Simulation summary

[PBE] Rb2CaSnCl6 (#146), neutral Rb vacancy defect (site 1 of 2), supercell of 30 atoms: net spin magnetic moment per cell = 1 μB, maximum atom-resolved spin moment = 0.236 μB
[PBEsol] SrCdSi3 (I4mm): cell volume per atom = 20.9 Å^3/atom
[PBE] rhombohedral BaTiO3 (R3m), neutral Ti vacancy, under +1.2% of biaxial strain in the (0001) plane, 35-atom cell: net spin magnetic moment per cell = 4.001 μB, maximum atom-resolved spin moment = 0.269 μB
[PBEsol] 2H-AuAlO2, neutral interstitial H atom, supercell of 32 atoms: calculated energy gap between occupied and unoccupied states = 0.000 eV
[PBEsol] orthorhombic PtSi, Pd-on-Pt substitution, 1 of 16 replaced: N(E) within ~0.4 eV of EF = 0.249 states/eV per atom
[PBE] (11-20) GaBP2 surface (#160), 5.2 Å thick layer: calculated energy gap = 0.00 eV
[PET-MAD-S 1.6 (machine-learned potential)] BaIr2P2 (#139), neutral Ir-on-P antisite defect, 25-site supercell, all Δμ = 0 relative to the elemental phases: formation enthalpy = 1.83 eV
[PBEsol] ordered InP0.5Sb0.5 (#115), neutral native Sb interstitial, supercell of 32 atoms (remark: doubtful): net spin magnetic moment per cell = 0.406 μB, maximum atom-resolved spin moment = 0.042 μB
[r2SCAN] (010) arsenopyrite FeAsS surface, 8.4 Å thick layer (remark: doubtful): work function φ = 4.77 eV
[MACE-MPA-0+D3(BJ) (machine-learned potential)] MoSSe (#8): cell volume per atom = 18.9 Å^3/atom
[LDA] SnO, F-on-O substitution in a sheet, 5.56% F doping: N(E) within ~0.4 eV of EF = 0.160 states/eV per atom
[PBEsol] Ag5CdSn2 (#25): N(E) within ~0.4 eV of EF = 0.269 states/eV per atom
[PBEsol] zinc-blende AlAs (#216) (remark: doubtful: it includes the strain energy of another functional's geometry): E_form = -0.43 eV atom⁻¹; vs experiment: formation enthalpy -116.3 kJ/mol (298.15 K)
[PBEsol] Ga2AlN3 (#71), Ti-on-Ga substitution, 1 of 10 replaced (remark: doubtful: the moment doesn't fit the electron count, so bands are partly filled on this k-mesh): net spin magnetic moment per cell = 0.634 μB, maximum atom-resolved spin moment = 0.516 μB
[rev-vdW-DF2] (11-20) ZnSnAsSb surface (#160), 10.6 Å thick layer: electron affinity (EA) = 4.54 eV
[LDA] (11-20) GaAl2As3 surface (#156), 4.0 Å thick layer: calculated minimum direct energy gap = 1.884 eV
[LDA] TiRuGe, (001) film, about 12 Å thick (on the ordered crystal's own axes), with Si for the outermost Ti: calculated energy gap = 0.00 eV
[HSE06+D3(BJ)] ordered Mg0.5Zn0.5Br2 (#10), 2D slab, 2 layers thick: electron affinity (EA) = 3.21 eV
[r2SCAN] CdBiS2Br (#12): calculated energy gap = 2.09 eV
[revPBE] AuAg3, (0001) surface slab, thickness ≈ 7 Å, Pt substituted for the outermost Ag: work function φ = 5.61 eV
[HSE06@PBE] In3Ga3S2Se4 (#8), 2D slab, 1L nanosheet (remark: doubtful): VBM depth below vacuum = 6.40 eV
[PBE] Ge2Si (#74), neutral Si-on-Ge antisite defect (next to 2 Ge and 2 Si), Ge-rich limit, 30-atom supercell (remark: doubtful: it includes the strain energy of another functional's geometry): formation enthalpy = -0.13 eV
[PET-OMAD-S (machine-learned potential)] (11-20) NaYS2 surface (#166), 6.0 Å thick layer: surface energy σ = 0.99 J/m^2
[PBE] ordered InP0.5As0.5 (#115), neutral In-on-As antisite defect, 32-site supercell, all Δμ = 0 relative to the elemental phases: formation enthalpy = 2.31 eV
[PBEsol] Ta4Cr3WN8 (#187): N(E) within ~0.4 eV of EF = 0.500 states/eV per atom, DOS spin polarization near EF = 54.17 %, maximum atom-resolved spin moment = 1.039 μB, alloy formation enthalpy from the P-6m2 parent compounds TaWN2 and TaCrN2 = -20.87 meV/atom
[PBE+D3(BJ)] ordered AlTe0.25Se0.25S0.5 (#156), neutral Al vacancy defect (site 4 of 4), supercell of 32 atoms: calculated energy gap between occupied and unoccupied states = 0.000 eV, calculated largest gap near EF = 0.211 eV
[PBEsol] TiNiSi4 (#123), Co-on-Ni substitution, 1 of 4 replaced: substitution energy = -0.14 eV
[r2SCAN] SrPbHfTiO6 (#82): cell volume per atom = 12.9 Å^3/atom
[PBE] TiSe2, neutral Se vacancy defect in a sheet, supercell of 36 atoms: vertical distance between the top and bottom atoms = 3.300 Å, mean radial displacement of the defect's first coordination shell (positive outward) = 0.398 Å, max. displacement of host atoms = 0.400 Å
[PBE] CaNiPI (R3m), sheet, 3 layers: magnetic moment per atom = 0.12 Bohr magnetons per atom
[r2SCAN+rVV10] ordered YScAl0.5In0.5N3 (#8) (remark: doubtful: it includes the strain energy of another functional's geometry): E_form = -1.59 eV atom⁻¹
[PBEsol] (10-10) In6P3SbAs2 surface (#157), 12.8 Å thick layer: electron affinity (EA) = 4.11 eV